Simulation summary

* CuPt-ordered GaAlAs2: PBEsol atomic volume 23.3 Å3/atom